Simulation summary

* reaction Ti(CH3CH(CH3)O)2N* + H* → Ti(CH3CH(CH3)O)N* + CH3CH(CH3)OH* on N/Ti-terminated TiN(100): harmonic transition-state theory on optB88-vdW//rev-vdW-DF2 (remark: the same calculation in rev-vdW-DF2 missed its lab check on barriers; the saddle is only one stage's, and another may be higher; DFT didn't follow the whole path) log10 of the forward rate coefficient in s⁻¹ per surface site at 200 °C, for unit coverages of the reactants -9.2, log10 of the forward rate coefficient in s⁻¹ per surface site at 300 °C, for unit coverages of the reactants -5.4, log10 of the forward rate coefficient in s⁻¹ per surface site at 400 °C, for unit coverages of the reactants -2.7
* the reaction RuH(PF3)3* → Ru(PF3)3* + H* on Al-terminated RuAl(100): harmonic transition-state theory on r2SCAN+rVV10//rev-vdW-DF2 (remark: the same calculation in rev-vdW-DF2 missed its lab check on barriers) log10(k_1/s⁻¹), forward step, T = 200 °C 6.8, log10(k_1/s⁻¹), forward step, T = 300 °C 8.0, log10(k_1/s⁻¹), forward step, T = 400 °C 8.8, log10(k_rev/s⁻¹) at 300 °C, per site at unit coverages 4.9
* reaction Mo((CH3)3CN)2(N(CH3)2)2* → Mo((CH3)3CN)2(CH3NCH2)(N(CH3)2)* + H* on Mo(110) precovered with 1.1 (CH3)3CN per nm², cell cross-section 1.75 nm^2: harmonic transition-state theory on rev-vdW-DF2 (remark: this method missed its lab check on clean surfaces' barriers; an adsorbed state may be short-lived; may be too fast, as any rise to the separated fragments isn't counted) log10(k_1/s⁻¹), forward step, T = 200 °C 10.2, log10(k_1/s⁻¹), forward step, T = 300 °C 10.7, log10(k_1/s⁻¹), forward step, T = 400 °C 11.1
* reaction dmap* + CH3OH* → Hdmap* + CH3O* on Ni(111), Hdmap: 1-dimethylamino-2-propanol, dmap: 1-dimethylamino-2-propoxide: harmonic transition-state theory on optB88-vdW//rev-vdW-DF2 (remark: the same calculation in rev-vdW-DF2 missed its lab check on barriers) log10 of the forward rate coefficient in s⁻¹ per surface site at 200 °C, for unit coverages of the reactants 8.1, log10 of the forward rate coefficient in s⁻¹ per surface site at 300 °C, for unit coverages of the reactants 8.7, log10 of the forward rate coefficient in s⁻¹ per surface site at 400 °C, for unit coverages of the reactants 9.2, log10(k_rev/s⁻¹) at 300 °C, per site at unit coverages 10.6
* the reaction Ru(cymene)(chd)* + O* → Ru(chd)* + cyclo[C(CH(CH3)2)CHCHC(CH3)(O)CHCH]* on Ru(10-15), chd: 1,3-cyclohexadiene, cymene: p-cymene: harmonic transition-state theory on r2SCAN+rVV10//rev-vdW-DF2 (remark: the same calculation in rev-vdW-DF2 missed its lab check on barriers; the barrier may be far too high, as the path may not begin at the reactant's lowest pose) log10 of the forward rate coefficient in s⁻¹ per surface site at 200 °C, for unit coverages of the reactants -19.7, log10 of the forward rate coefficient in s⁻¹ per surface site at 300 °C, for unit coverages of the reactants -14.1, log10 of the forward rate coefficient in s⁻¹ per surface site at 400 °C, for unit coverages of the reactants -10.1, log10(k_rev/s⁻¹) at 300 °C, per site at unit coverages -7.0
* CHOH* dissociation to HCO* + H* at the (111) surface of platinum: harmonic transition-state theory on optB88-vdW//rev-vdW-DF2 (remark: the same calculation in rev-vdW-DF2 missed its lab check on barriers) log10(k_1/s⁻¹), forward step, T = 200 °C 11.8, log10(k_1/s⁻¹), forward step, T = 300 °C 12.1, log10(k_1/s⁻¹), forward step, T = 400 °C 12.3, log10(k_rev/s⁻¹) at 300 °C, per site at unit coverages 8.6
* PH* → H* + P* on Al/Co-terminated CoAl(110): harmonic transition-state theory on optB88-vdW//rev-vdW-DF2 (remark: the same calculation in rev-vdW-DF2 missed its lab check on barriers; the saddle is mainly another motion than the bond's breaking) log10(k_1/s⁻¹), forward step, T = 200 °C 9.2, log10(k_1/s⁻¹), forward step, T = 300 °C 9.9, log10(k_1/s⁻¹), forward step, T = 400 °C 10.4, log10(k_rev/s⁻¹) at 300 °C, per site at unit coverages 3.6
* the reaction cyclo[CH2CH2CH2CHCH]* → cyclo[CH2CH2CHCHCH]* + H* on Si-terminated Mo5Si3(110): harmonic transition-state theory on RPBE//rev-vdW-DF2 log10(k_1/s⁻¹), forward step, T = 200 °C 2.7, log10(k_1/s⁻¹), forward step, T = 300 °C 4.5, log10(k_1/s⁻¹), forward step, T = 400 °C 5.8, log10(k_rev/s⁻¹) at 300 °C, per site at unit coverages 8.2, log10 of the reactive sticking coefficient at 300 °C -9.4
* the reaction CH3C(CH2)NH2* → CH3C(CH2)NH* + H* on Cu(111): harmonic transition-state theory on optB88-vdW//rev-vdW-DF2 (remark: the same calculation in rev-vdW-DF2 missed its lab check on barriers) log10(k_1/s⁻¹), forward step, T = 200 °C 1.3, log10(k_1/s⁻¹), forward step, T = 300 °C 3.3, log10(k_1/s⁻¹), forward step, T = 400 °C 4.7, log10(k_rev/s⁻¹) at 300 °C, per site at unit coverages 5.7, log10 of the reactive sticking coefficient at 300 °C -5.8
* the reaction Al(CH3CH(CH2)CH3)2(acac)* → Al(CH3CH(CH2)CH3)2* + acac* on Al/Rh-terminated RhAl(110), acac: acetylacetonate: harmonic transition-state theory on r2SCAN+rVV10//rev-vdW-DF2 (remark: the same calculation in rev-vdW-DF2 missed its lab check on barriers; the barrier may be too low, as DFT didn't follow the whole path; DFT didn't follow the whole path) log10(k_1/s⁻¹), forward step, T = 200 °C 3.1, log10(k_1/s⁻¹), forward step, T = 300 °C 5.4, log10(k_1/s⁻¹), forward step, T = 400 °C 7.0, log10(k_rev/s⁻¹) at 300 °C, per site at unit coverages 7.4, log10 of the reactive sticking coefficient at 300 °C 0.0
* reaction Ni(tmeda)Cl2* → Ni(CH3N(CH3)CH2CHN(CH3)CH3)Cl2* + H* on Ni-terminated δ-Ni2Si(100) (axes b < a < c), tmeda: tetramethylethylenediamine: harmonic transition-state theory on optB88-vdW//rev-vdW-DF2 (remark: the same calculation in rev-vdW-DF2 missed its lab check on barriers) log10(k_1/s⁻¹), forward step, T = 200 °C 7.2, log10(k_1/s⁻¹), forward step, T = 300 °C 8.5, log10(k_1/s⁻¹), forward step, T = 400 °C 9.5, log10(k_rev/s⁻¹) at 300 °C, per site at unit coverages 0.7, log10 of the reactive sticking coefficient at 300 °C 0.0
* the reaction acac* → CH3C(O)CHC(CH2)O* + H* on Rh(111), acac: acetylacetonate: harmonic transition-state theory on r2SCAN+rVV10//rev-vdW-DF2 (remark: the same calculation in rev-vdW-DF2 missed its lab check on barriers; the slab's lower magnetic state isn't used) log10(k_1/s⁻¹), forward step, T = 200 °C 11.2, log10(k_1/s⁻¹), forward step, T = 300 °C 11.6, log10(k_1/s⁻¹), forward step, T = 400 °C 11.9, log10(k_rev/s⁻¹) at 300 °C, per site at unit coverages 6.8
* the reaction Al(C2H5)(Cp)* → Al(C2H5)* + (Cp)* on Al-terminated θ-CuAl2(001): harmonic transition-state theory on RPBE//rev-vdW-DF2 (remark: a bond is so stretched that an adsorbate may be little more than its pieces; the saddle has no imaginary mode on a rigid slab) log10(k_1/s⁻¹), forward step, T = 200 °C 12.5, log10(k_1/s⁻¹), forward step, T = 300 °C 12.5, log10(k_1/s⁻¹), forward step, T = 400 °C 12.5
* the reaction HCl* + O* → OH* + Cl* on Si-terminated MnP-type RhSi(011) (axes b < a < c): harmonic transition-state theory on rev-vdW-DF2 (remark: this method missed its lab check on barriers) log10 of the forward rate coefficient in s⁻¹ per surface site at 200 °C, for unit coverages of the reactants 12.3, log10 of the forward rate coefficient in s⁻¹ per surface site at 300 °C, for unit coverages of the reactants 12.4, log10 of the forward rate coefficient in s⁻¹ per surface site at 400 °C, for unit coverages of the reactants 12.5, log10(k_rev/s⁻¹) at 300 °C, per site at unit coverages -6.8
* the reaction Al(CH3CH(CH2)CH3)3Br* → Al(CH3CH(CH2)CH3)3* + Br* on Al-terminated Al3Ta(110): harmonic transition-state theory on RPBE//rev-vdW-DF2 log10(k_1/s⁻¹), forward step, T = 200 °C 8.8, log10(k_1/s⁻¹), forward step, T = 300 °C 9.5, log10(k_1/s⁻¹), forward step, T = 400 °C 10.0, log10(k_rev/s⁻¹) at 300 °C, per site at unit coverages 12.3
* reaction Al(C2H5)(EtCp)* → Al(EtCp)* + C2H5* on Al/Ni-terminated NiAl(110): harmonic transition-state theory on rev-vdW-DF2 (remark: this method missed its lab check on barriers) log10(k_1/s⁻¹), forward step, T = 200 °C 9.3, log10(k_1/s⁻¹), forward step, T = 300 °C 9.8, log10(k_1/s⁻¹), forward step, T = 400 °C 10.1, log10(k_rev/s⁻¹) at 300 °C, per site at unit coverages 9.1
* dissociation of CH₂CHC* into CH₂* and CHC* on the Co/Si-terminated CoSi(100) surface precovered with 15.4 Si atoms per nm², cell cross-section 1.17 nm^2: harmonic transition-state theory on rev-vdW-DF2 (remark: this method missed its lab check on clean surfaces' barriers; the barrier may be too high, as the path starts above the reactants' lowest state) log10(k_1/s⁻¹), forward step, T = 200 °C -13.7, log10(k_1/s⁻¹), forward step, T = 300 °C -9.2, log10(k_1/s⁻¹), forward step, T = 400 °C -6.0
* reaction Ni(EtCp)2* → Ni(cyclo[C(CHCH3)CHCHCHCH])(EtCp)* + H* on Ni/Si-terminated NiSi(111): harmonic transition-state theory on RPBE//rev-vdW-DF2 log10(k_1/s⁻¹), forward step, T = 200 °C 6.3, log10(k_1/s⁻¹), forward step, T = 300 °C 7.6, log10(k_1/s⁻¹), forward step, T = 400 °C 8.5, log10(k_rev/s⁻¹) at 300 °C, per site at unit coverages 5.7, log10 of the reactive sticking coefficient at 300 °C -8.2
* SiHF₃_ads → SiHF₂_ads + F_ads on silicon-terminated NiSi₂(111): harmonic transition-state theory on rev-vdW-DF2 (remark: this method missed its lab check on barriers) log10(k_1/s⁻¹), forward step, T = 200 °C 0.7, log10(k_1/s⁻¹), forward step, T = 300 °C 2.6, log10(k_1/s⁻¹), forward step, T = 400 °C 3.9, log10(k_rev/s⁻¹) at 300 °C, per site at unit coverages -0.8, log10 of the reactive sticking coefficient at 300 °C -11.1
* Co(0001): H₂* → 2 H*: harmonic transition-state theory on optB88-vdW//rev-vdW-DF2 (remark: the same calculation in rev-vdW-DF2 missed its lab check on barriers; a stray imaginary mode, so a lower structure may lie near; it probably has a faster way to split; DFT didn't follow the whole path) log10(k_1/s⁻¹), forward step, T = 200 °C 12.3, log10(k_1/s⁻¹), forward step, T = 300 °C 12.7, log10(k_1/s⁻¹), forward step, T = 400 °C 13.0, log10(k_rev/s⁻¹) at 300 °C, per site at unit coverages 6.8, log10 of the reactive sticking coefficient at 300 °C -0.3
* Al–I bond cleavage in adsorbed Al(N(CH₃)₂)I to give adsorbed Al(N(CH₃)₂) and I on Al/Sc-terminated Al₃Sc(111): harmonic transition-state theory on RPBE//rev-vdW-DF2 log10(k_1/s⁻¹), forward step, T = 200 °C 12.6, log10(k_1/s⁻¹), forward step, T = 300 °C 12.9, log10(k_1/s⁻¹), forward step, T = 400 °C 13.0, log10(k_rev/s⁻¹) at 300 °C, per site at unit coverages 10.0
* the reaction PF3* → PF2* + F* on Si-terminated Mo3Si(110): harmonic transition-state theory on RPBE//rev-vdW-DF2 log10(k_1/s⁻¹), forward step, T = 200 °C 3.2, log10(k_1/s⁻¹), forward step, T = 300 °C 4.8, log10(k_1/s⁻¹), forward step, T = 400 °C 6.0, log10(k_rev/s⁻¹) at 300 °C, per site at unit coverages 2.8, log10 of the reactive sticking coefficient at 300 °C -4.8
* the reaction cyclo[CH2CH2CH2CH2CH]* → cyclo[CH2CH2CH2CHCH]* + H* on Si-terminated NbSi2(10-12): harmonic transition-state theory on r2SCAN+rVV10//rev-vdW-DF2 (remark: the same calculation in rev-vdW-DF2 missed its lab check on barriers) log10(k_1/s⁻¹), forward step, T = 200 °C 2.0, log10(k_1/s⁻¹), forward step, T = 300 °C 3.9, log10(k_1/s⁻¹), forward step, T = 400 °C 5.3, log10(k_rev/s⁻¹) at 300 °C, per site at unit coverages 4.3
* H-transfer step H₂O₂(ad) + hfac(ad) → OOH(ad) + hfacH(ad) on the (111) facet of Ir, Hhfac: hexafluoroacetylacetone (enol), hfac: hexafluoroacetylacetonate: harmonic transition-state theory on rev-vdW-DF2 (remark: this method missed its lab check on barriers; a lower minimum lies just before the saddle) log10 of the forward rate coefficient in s⁻¹ per surface site at 200 °C, for unit coverages of the reactants 13.0, log10 of the forward rate coefficient in s⁻¹ per surface site at 300 °C, for unit coverages of the reactants 13.1, log10 of the forward rate coefficient in s⁻¹ per surface site at 400 °C, for unit coverages of the reactants 13.1
* reaction Ti(CH3)(Cp)* → Ti(CH3)* + (Cp)* on Si-terminated TiSi(210) (axes b < c < a): harmonic transition-state theory on RPBE//rev-vdW-DF2 (remark: the saddle has no imaginary mode on a rigid slab; DFT didn't follow the whole path) log10(k_1/s⁻¹), forward step, T = 200 °C -6.6, log10(k_1/s⁻¹), forward step, T = 300 °C -3.2, log10(k_1/s⁻¹), forward step, T = 400 °C -0.8, log10(k_rev/s⁻¹) at 300 °C, per site at unit coverages 9.5
* Cl transfer from adsorbed Al(acac)Cl to the Al/Ir-terminated IrAl(110) surface to leave adsorbed Al(acac), acac: acetylacetonate: harmonic transition-state theory on r2SCAN+rVV10//rev-vdW-DF2 (remark: the same calculation in rev-vdW-DF2 missed its lab check on barriers) log10(k_1/s⁻¹), forward step, T = 200 °C 5.6, log10(k_1/s⁻¹), forward step, T = 300 °C 7.3, log10(k_1/s⁻¹), forward step, T = 400 °C 8.5, log10(k_rev/s⁻¹) at 300 °C, per site at unit coverages 9.6
* reaction MoH2Cp2* → MoH2(Cp)* + (Cp)* on Mo/N-terminated β-Mo2N(001): harmonic transition-state theory on rev-vdW-DF2 (remark: this method missed its lab check on barriers; it probably has a faster way to split) log10(k_1/s⁻¹), forward step, T = 200 °C 12.0, log10(k_1/s⁻¹), forward step, T = 300 °C 12.2, log10(k_1/s⁻¹), forward step, T = 400 °C 12.4, log10(k_rev/s⁻¹) at 300 °C, per site at unit coverages 8.4, log10 of the reactive sticking coefficient at 300 °C 0.0
* dissociation of adsorbed CH₃ into adsorbed CH₂ and an adsorbed H atom on Si-terminated IrSi(011) (axes b < a < c): harmonic transition-state theory on optB88-vdW//rev-vdW-DF2 (remark: the same calculation in rev-vdW-DF2 missed its lab check on barriers) log10(k_1/s⁻¹), forward step, T = 200 °C 0.9, log10(k_1/s⁻¹), forward step, T = 300 °C 2.9, log10(k_1/s⁻¹), forward step, T = 400 °C 4.3, log10(k_rev/s⁻¹) at 300 °C, per site at unit coverages 9.8
* reaction SiClI* → SiI* + Cl* on Si-terminated ZrSi2(021) (axes c < a < b): harmonic transition-state theory on optB88-vdW//rev-vdW-DF2 (remark: the same calculation in rev-vdW-DF2 missed its lab check on barriers; the saddle is mainly another motion than the bond's breaking) log10(k_1/s⁻¹), forward step, T = 200 °C 9.6, log10(k_1/s⁻¹), forward step, T = 300 °C 10.1, log10(k_1/s⁻¹), forward step, T = 400 °C 10.4, log10(k_rev/s⁻¹) at 300 °C, per site at unit coverages 3.4
* reaction MoH2Cp2* + H* → MoHCp2* + H2* on Si-terminated tetragonal MoSi2(112): harmonic transition-state theory on optB88-vdW//rev-vdW-DF2 (remark: the same calculation in rev-vdW-DF2 missed its lab check on barriers) log10 of the forward rate coefficient in s⁻¹ per surface site at 200 °C, for unit coverages of the reactants 2.9, log10 of the forward rate coefficient in s⁻¹ per surface site at 300 °C, for unit coverages of the reactants 4.6, log10 of the forward rate coefficient in s⁻¹ per surface site at 400 °C, for unit coverages of the reactants 5.8, log10(k_rev/s⁻¹) at 300 °C, per site at unit coverages 1.9
* Ti(CH₃)F₃* dissociation to TiF₃* + CH₃* on Al₃Ti(110)-Al: harmonic transition-state theory on optB88-vdW//rev-vdW-DF2 (remark: the same calculation in rev-vdW-DF2 missed its lab check on barriers) log10(k_1/s⁻¹), forward step, T = 200 °C 3.8, log10(k_1/s⁻¹), forward step, T = 300 °C 5.5, log10(k_1/s⁻¹), forward step, T = 400 °C 6.7, log10(k_rev/s⁻¹) at 300 °C, per site at unit coverages 9.3